Simulation summary

crystal & space group & case & method & remark & result \\
\hline
SrCa3Pb6Ga2 & R3m & on the lattice of SrCa3Mg6Ga2 & PET-OMat-S (machine-learned potential) & - & wavenumber of the lowest-lying optical phonon at the Brillouin zone centre (negative if imaginary) -52.13 cm⁻¹ \\
GeSi2 & Imma & at 2 GPa & GFN1-xTB (tight binding) & - & average volume per atom 22.2 A^3/atom \\
Zn$_{2}$AgSc & No. 225 & - & HSE & - & average volume per atom 16.8 A^3/atom \\
N$_{2}$S$_{3}$O$_{2}$ & No. 15 & - & rVV10 & without LO-TO splitting & top zone-centre optical mode 1125 cm⁻¹ \\
AgNiY$_{2}$ & No. 38 & constrained to the Y$_{2}$PtAg lattice & HSE & - & DOS within ~0.2 eV of E$_{F}$ 0.563 states/eV per atom; mean Fermi speed 4.844 10⁵ m/s \\
CdCaC$_{4}$N$_{4}$S$_{4}$ & No. 5 & - & HSE & - & calculated min. direct gap 4.093 eV \\
SrBaSi$_{4}$ & No. 216 & constrained to the BaSrAl$_{4}$ lattice & HSE & - & calculated band-gap energy 0.65 eV \\
Ti$_{5}$HfC$_{3}$N$_{3}$ & No. 99 & - & GGA-PBEsol & - & wavenumber of the lowest-lying optical phonon at the Brillouin zone centre (negative if imaginary) 113.3 cm⁻¹; phonon resistivity ρ$_{ph}$ perpendicular to c at T = 300 K 25.03 uOhm cm; c-axis electron-phonon resistivity at 300 K 18.00 uOhm cm; total EPC strength λ 0.585; electronic mean free path ℓ at 300 K 4.934 nm \\
Cs2CdZn2O4 & C2/m & - & r²SCAN & - & electron effective mass 0.35 mₑ \\
Mg2TiRh4In & P4/mmm & - & SCAN+rVV10 & doubtful: the average over energy may be far from the value at the Fermi level itself, and can even change the other way & DOS within ~0.2 eV of E$_{F}$ 0.215 states/eV per atom \\
AlIn$_{3}$N$_{4}$ & No. 6 & - & BEEF-vdW & - & calculated min. direct gap 0.315 eV \\
W$_{5}$Mo & No. 12 & - & HSEsol & - & calculated band-gap energy 0.00 eV \\